Q: What does r²SCAN+D4 give for Cs3KAu2AsP (Pm) (remark: doubtful: it includes the strain energy of another functional's geometry)?
A: The energy relative to the composition-weighted average of Cs3KAu2P2 and Cs3KAu2As2 in their Pm forms is 2.610 meV/atom.